DFT results

## MgAg2MoSe4 in I-4
PBEsol+DMFT results
remark: not the ground state
largest lasting moment of a d shell in the paramagnet: 1.753 μB
largest instantaneous moment of a d shell: 2.279 μB

## La2Ni3ZnSb4 in P-4m2, uniaxial strain ε = +0.5% along [110]
PBEsol+DMFT results
largest lasting moment of a d shell in the paramagnet: 0.033 μB
largest instantaneous moment of a d shell: 0.935 μB
mass enhancement of the quasiparticles: 1.130

## Cu2GaMnSe4 in Ama2
PBEsol+DMFT results
remark: not the ground state
largest lasting moment of a d shell in the paramagnet: 4.325 μB
largest instantaneous moment of a d shell: 4.384 μB

## ordered W0.5Mo0.5STe in R3m
PBEsol+DMFT results
largest lasting moment of a d shell in the paramagnet: 0.000 μB
largest instantaneous moment of a d shell: 1.765 μB

## CoMn in P3m1, biaxial ε_∥ = +1.2%, (10-10) plane
PBEsol+DMFT results
largest lasting moment of a d shell in the paramagnet: 0.616 μB
largest instantaneous moment of a d shell: 2.140 μB
mass enhancement of the quasiparticles: 1.718

## tetrataenite (NiFe), applied [100]–[001] shear of +3.38%
PBEsol+DMFT results
largest lasting moment of a d shell in the paramagnet: 2.070 μB
largest instantaneous moment of a d shell: 2.498 μB

## γ-Nb4N3 in I4/mmm
PBEsol+DMFT results
largest lasting moment of a d shell in the paramagnet: 0.079 μB
largest instantaneous moment of a d shell: 1.631 μB
mass enhancement of the quasiparticles: 1.101

## TiCo4Al3 in I4/mmm
PBEsol+DMFT results
largest lasting moment of a d shell in the paramagnet: 0.238 μB
largest instantaneous moment of a d shell: 1.581 μB
mass enhancement of the quasiparticles: 1.477

## MgMn2Rh3 in P4/mmm
PBEsol+DMFT results
largest lasting moment of a d shell in the paramagnet: 3.805 μB
largest instantaneous moment of a d shell: 3.936 μB

## Zr3NiLiCuAl3 in P-62c, at a pressure of 3 GPa
PBEsol+DMFT results
largest lasting moment of a d shell in the paramagnet: 0.000 μB
largest instantaneous moment of a d shell: 0.998 μB
mass enhancement of the quasiparticles: 1.010

## Co2AgCu2 in R-3m
PBEsol+DMFT results
largest lasting moment of a d shell in the paramagnet: 1.127 μB
largest instantaneous moment of a d shell: 1.697 μB
mass enhancement of the quasiparticles: 3.340

## FeSbO4 in I41md, biaxial ε_∥ = +2.4%, (001) plane
PBEsol+DMFT results
largest lasting moment of a d shell in the paramagnet: 4.719 μB
largest instantaneous moment of a d shell: 4.744 μB

## Ti5MoRh4 in P4/mmm
PBEsol+DMFT results
largest lasting moment of a d shell in the paramagnet: 0.183 μB
largest instantaneous moment of a d shell: 1.737 μB
mass enhancement of the quasiparticles: 1.175

## Pb2MnTe4 in R-3m
PBEsol+DMFT results
largest lasting moment of a d shell in the paramagnet: 3.841 μB
largest instantaneous moment of a d shell: 3.957 μB

## Ru3Rh2Co2 in R-3m
PBEsol+DMFT results
largest lasting moment of a d shell in the paramagnet: 0.684 μB
largest instantaneous moment of a d shell: 1.641 μB
mass enhancement of the quasiparticles: 1.607

## Mn2IrCo2PdAl2 in P4mm
PBEsol+DMFT results
largest lasting moment of a d shell in the paramagnet: 3.642 μB
largest instantaneous moment of a d shell: 3.785 μB

## Ni5Al7 in Amm2
PBEsol+DMFT results
largest lasting moment of a d shell in the paramagnet: 0.056 μB
largest instantaneous moment of a d shell: 0.978 μB
mass enhancement of the quasiparticles: 1.169

## MnNi2As in P4/mmm, biaxial ε_∥ = -2.4%, (001) plane
PBEsol+DMFT results
largest lasting moment of a d shell in the paramagnet: 2.647 μB
largest instantaneous moment of a d shell: 3.026 μB

## Mg6MnO8 in Fm-3m, +1% uniaxial strain along [001]
PBEsol+DMFT results
largest lasting moment of a d shell in the paramagnet: 2.992 μB
largest instantaneous moment of a d shell: 3.195 μB

## FePt2Ni4 in C2/m
PBEsol+DMFT results
largest lasting moment of a d shell in the paramagnet: 2.650 μB
largest instantaneous moment of a d shell: 2.859 μB

## Ir2CoNiSi2 in P3m1
PBEsol+DMFT results
largest lasting moment of a d shell in the paramagnet: 0.230 μB
largest instantaneous moment of a d shell: 1.411 μB
mass enhancement of the quasiparticles: 1.337

## ZrMn2P2 in I4/mmm
PBEsol+DMFT results
largest lasting moment of a d shell in the paramagnet: 0.355 μB
largest instantaneous moment of a d shell: 1.855 μB
mass enhancement of the quasiparticles: 1.366

## CaNi2Sb2O4Se2 in I4/mmm, -1.2% uniaxial strain along [110]
PBEsol+DMFT results
largest lasting moment of a d shell in the paramagnet: 0.130 μB
largest instantaneous moment of a d shell: 1.022 μB
mass enhancement of the quasiparticles: 1.373

## Ti2Ta2CoAl7 in Imm2
PBEsol+DMFT results
largest lasting moment of a d shell in the paramagnet: 0.391 μB
largest instantaneous moment of a d shell: 1.632 μB
mass enhancement of the quasiparticles: 1.271